Calculated properties

When a substitutional Ni dopant (Ni_Si) in silicon-I (charge -2, spin 1, about C3v symmetry, nucleus: Si with 4 Si at 2.35 to 2.36 Å, 6.02 Å from the atom with the most spin, mean of 3 alike) is calculated with hybrid DFT (HSE06) (remark: the isotropic part lacks core polarization), the ²⁹Si A-tensor principal component of least magnitude is -3.68 MHz, the median-magnitude eigenvalue of A(²⁹Si) is -3.75 MHz and the silicon-29 hyperfine interaction along the principal axis of strongest coupling is -5.28 MHz.